First-principles data

r2SCAN+rVV10 with HSE06 band edges run on cubic GeTe(100) on top of cubic C(111) finished: barrier height for holes going from GeTe to C = 1.07 eV, barrier height for electrons going from C to GeTe = -3.96 eV
r2SCAN+rVV10 with HSE06 band edges run on rhombohedral LiTaO3(11-20) on top of zinc-blende AlSb(110) finished: barrier height for holes going from LiTaO3 to AlSb = -4.54 eV, barrier height for electrons going from AlSb to LiTaO3 = -0.85 eV
r2SCAN+rVV10 with HSE06 band edges run on Fd-3m MgRh2O4(110) on F-43m BeSe(110) finished: barrier height for holes going from MgRh2O4 to BeSe = -0.42 eV, barrier height for electrons going from BeSe to MgRh2O4 = -0.64 eV
r2SCAN+rVV10 with HSE06 band edges run on tetragonal AlGaAs2(100) [zincblende (110)] on top of orthorhombic BaB2Se6(001) finished: barrier height for holes going from AlGaAs2 to BaB2Se6 = -0.10 eV, barrier height for electrons going from BaB2Se6 to AlGaAs2 = -0.94 eV
r2SCAN+rVV10 with HSE06 band edges run on R-3m SrNiF6(11-20) on Fddd Ag2SO4(111) finished: barrier height for holes going from SrNiF6 to Ag2SO4 = -2.50 eV, barrier height for electrons going from Ag2SO4 to SrNiF6 = -1.83 eV
r2SCAN+rVV10 with HSE06 band edges run on cubic AlP(110) on top of tetragonal InGaP2(100) [zincblende (110)], fit 3 (remark: this method missed its lab check) finished: barrier height for holes going from AlP to InGaP2 = -0.88 eV, barrier height for electrons going from InGaP2 to AlP = -0.39 eV
r2SCAN+rVV10 with HSE06 band edges run on orthorhombic GeS(100) on top of monoclinic CaTiSiO5(100) finished: barrier height for holes going from GeS to CaTiSiO5 = 3.58 eV, barrier height for electrons going from CaTiSiO5 to GeS = 0.53 eV
r2SCAN+rVV10 with HSE06 band edges run on orthorhombic GaO2H(100) on top of cubic Gd2O3(110) (remark: 4f levels left out) finished: barrier height for holes going from GaO2H to Gd2O3 = -1.40 eV, barrier height for electrons going from Gd2O3 to GaO2H = -1.26 eV